First-principles data

the reaction chd* → cyclo[CH2CHCHCHCHCH]* + H* on Ru(0001) precovered with 2.9 CH2CHCH2 per nm², 1.02 nm² cell, chd: 1,3-cyclohexadiene | r2SCAN+rVV10//rev-vdW-DF2 (remark: the same calculation in rev-vdW-DF2 missed its lab check on clean surfaces' barriers) | energy barrier for the surface reaction from the adsorbed initial state 0.19 eV | transition-state energy relative to that on the clean surface, both referenced to the gas phase 0.95 eV